First-principles data

single Mo adatom on the Ta(110) surface whose outermost layer is one-quarter Ni by DFT-PBEsol (remark: the added element's arrangement is assumed) => nearest-neighbour distance to Ni at the preferred adsorption site 2.37 Å, adatom height at the lowest-energy site, relative to the outermost atom of the clean surface 1.24 Å, Bader charge in the most favourable adsorption site -0.35 e, size of the adatom's Hirshfeld spin moment at its lowest-energy binding site 0.00 Bohr magnetons